Computed values

Q: What does DFT-PBE give for Ta3Cu (space group Pm-3m) (remark: doubtful: it includes the strain energy of another functional's geometry)?
A: The formation energy is 0.15 eV per atom.

Q: What does SevenNet-l3i5 (machine-learned potential) give for Al1 Ga1 In1 N3 (space group P2₁, #4)?
A: The formation energy is -0.62 eV per atom.

Task: estimate the DFT-PBE result for Ag1 Hf4 In1 (space group C2/m, #12).
Answer: formation energy -0.14 eV per atom

Q: What does rev-vdW-DF2 give for Br2 Ni1 O2 Ti1 (space group Pmm2, #25)?
A: The formation energy is -1.74 eV per atom.